La4Y2C3Se3 (No. 12)
functional: PET-OMat-S (machine-learned potential)
remark: doubtful: the cell and its end members may not have kept one structure
mixing enthalpy with respect to R-3m Y2CSe and R-3m La2CSe: 22.67 meV per atom